When tetrakis(dimethylamido)hafnium adsorbed on a full inhibitor layer of (diethylamino)trimethylsilane (bound by SiMe3(NEt2) + H* → SiC3H9* + C4H11N; 2.5 per nm²), less one molecule per cell, on amorphous HfO2 with 6.7 OH per 100 Å² of surface (cell footprint 1.19 nm²) is calculated with r2SCAN+rVV10 (remark: one patch of a glass that a learned potential made), the shortest distance from the molecule's H to the surface's Hf is 2.71 Å, the height of the precursor's Hf above the undisturbed layer's top heavy atom is 0.2 Å and the net Bader charge of the adsorbed molecule is 0.01 e.